DFT results

## Cr2CoGaO6 [R3, #146], Ge incorporated on the Co sublattice, 1 in 4
r²SCAN results
remark: doubtful: the cells may be in different spin or electronic states, so their differences needn't come from the stated change
net spin magnetic moment per cell: 31 μB
maximum atom-resolved spin moment: 2.525 μB

## CsMg4SbBi2 [P4/mmm, #123], neutral Bi interstitial, 32-atom cell
vdW-DF-C09 results
remark: doubtful
net spin magnetic moment per cell: 0.148 μB
maximum atom-resolved spin moment: 0.014 μB

## K2H2FeOF5 [C2/c, #15], Cs incorporated on the K sublattice, 1 in 8
r²SCAN results
net spin magnetic moment per cell: 20 μB
maximum atom-resolved spin moment: 4.147 μB

## TaNbV2O10 [P1, #1], neutral O vacancy defect (site 1 of 10), 28-atom cell
GGA-PBEsol results
remark: doubtful: it relaxed to a cell whose proportions differ from the given one's by over 8%
net spin magnetic moment per cell: 2 μB
maximum atom-resolved spin moment: 0.700 μB

## CaMg6VO8 [P4/mmm, #123], neutral Mg vacancy defect (site 3 of 3), 32-atom cell
r2SCAN-L results
net spin magnetic moment per cell: 4 μB
maximum atom-resolved spin moment: 1.806 μB

## TiAu2 [I4/mmm], Rh substituting for Ti, 1 in 9
MS0 results
remark: doubtful
net spin magnetic moment per cell: 4.251 μB

## Ag2MnSnS4 [I-4, #82], Sb incorporated on the Sn sublattice, 1 in 4
optPBE-vdW results
remark: doubtful
net spin magnetic moment per cell: 0.333 μB
maximum atom-resolved spin moment: 4.131 μB

## anti-ReO3 copper(I) nitride, Cr incorporated on the Cu sublattice, 8.33% Cr
r2SCAN+SOC results
net spin magnetic moment per cell: 4.934 μB
maximum on-site orbital magnetic moment (absolute value): 0.009 μB

## FrMnBr3 [P63/mmc, #194], Te incorporated on the Br sublattice, 1 in 18
GGA-PBEsol results
remark: not the ground state
net spin magnetic moment per cell: 29 μB
maximum atom-resolved spin moment: 4.448 μB

## Li2MgI4 [Cmmm, #65], neutral I antisite on the Mg site, 42-atom cell
r²SCAN results
net spin magnetic moment per cell: 3 μB

## InAlN2 [Pmn21, #31], neutral N interstitial, 32-atom cell
r2SCAN+D4 results
net spin magnetic moment per cell: 1 μB
maximum atom-resolved spin moment: 0.339 μB

## Ge2SnF8, neutral F vacancy defect (site 1 of 3) in a sheet, 33-atom cell
vdW-DF2 results
net spin magnetic moment per cell: 1 μB
maximum atom-resolved spin moment: 0.392 μB